First-principles data

Formula	Case	Functional	Remark	Result
bare ($\bar{1}$11) surface of monoclinic HfO$_{2}$	surface Hf atom (bonded to 6 O, and to O of the adsorbate; 1.1 Å below the adsorbate-free surface's top heavy atom; one of 3 alike) beside the adsorbed product of the step Ti(OiPr)4 → Ti(OiPr)3* + OiPr*, θ = 0.76 nm⁻²	PBEsol ΔSCF on r2SCAN+rVV10 geometries	its lab check passed, but had no case like this; its calibration, in a metal, may not carry over; the product may have lower forms; less sure for a transition metal in a compound	Hf 4f7/2 binding energy (referenced to the vacuum level of the adsorbate-free surface, calibrated to one measured line) 21.20 eV
Cl-terminated Si(100)-(2×1) (one Cl per dimer atom)	C atom (in CH3; bonded to 3 H, and to Si of the surface) of reacted Hf(MeCp)2Me(OMe) (split into C13H17ClHfO (with Cl from the slab, with no bond to the surface) and CH3 (on Si)), θ = 0.42 nm⁻²	HSE06 ΔSCF on r2SCAN+rVV10 geometries	not checked against measurements; other products may be lower	core-level C 1s binding-energy shift (relative to C bonded to 3 H and Hf in gaseous Hf(MeCp)2Me(OMe)) 0.80 eV
the gas-phase dissociative ionization e⁻ + ScCp2Br → ScCp2⁺ + Br + 2 e⁻	-	r2SCAN-D4//ωB97X-D3(BJ)	not checked against measurements	minimum energy thermochemically required for the reaction at 0 K 9.61 eV
diffusion of the pair of substitutional Sn and a vacancy on Si sites along the (211) twin boundary in C11b WSi2	-	PBEsol	not checked against measurements	activation energy for migration along [1$\bar{2}$0] 2.42 eV; activation energy for migration along [21$\bar{5}$] 2.42 eV; excess migration barrier over bulk for the easiest direction 1.47 eV
α-cristobalite SiO$_{2}$(101) surface with 4.9 single silanol groups per nm²	loss peak (mostly the O-H stretch of weakly hydrogen-bonded OH bonded to Si; the higher in wavenumber of 2 such) in the infrared difference spectrum (after less before, reacting groups only, field normal to the surface, 20 cm-1 line width) of the step O-SiMe3* + ZrCl4 → O-ZrCl3* + SiMe3Cl (earlier: SiMe3(NMe2) binds at O-H and loses NMe2 as HNMe2), cell area 1.6 nm²	r2SCAN+rVV10	not checked against measurements; the product may have lower forms	IR intensity loss per cell (equivalent single line of the same peak height) 1.2 km/mol
AlN	C$_\text{Al}$ center, M$_{tot}$ = 0 μ_B at q = -1, M$_{tot}$ = 1 μ_B at q = -2, metastable state at q = -1	r2SCAN	it has rearranged away from the named sites; one charge is never the lowest (negative U); this method missed its lab check	(2−/−) charge transition level above the VBM 4.39 eV; (2−/−) charge transition level below the CBM 0.51 eV
an extra La atom in hydrogenated amorphous silicon nitride (SiN:H) with 20% H	charge +1, mean over cells	r2SCAN+rVV10 on r2SCAN geometries	not checked against measurements; the glass is a bond-switching model; a lower path may be missing; the guest binds to a flaw of the glass in some cells	barrier to diffuse 10 Å from its lowest-energy site 4.60 eV
InP(110) (bare)	band of the antisymmetric Hf-Cl stretch of Cl bonded to Hf and In (one mode per cell) at the reacting site after the step HfCl4 → HfCl3* + Cl*, cell area 1.5 nm²	r2SCAN+rVV10	the product may have lower forms	mean internuclear distance r of the bonds taking part in the stretch 2.337 Å